[Mn(C2O4)(H2O)4]⁺ in aqueous solution, octahedral, quintet, ligand bound by 2 carboxyl O; ligand, in any protonation state: oxalate by ωB97M-V/SMD//B3LYP-D4 with no outer waters -> Wiberg bond order from Mn to the ligand's carboxyl O 0.50, lowest Wiberg bond order from Mn to water 0.16, highest Wiberg bond order from Mn to water 0.28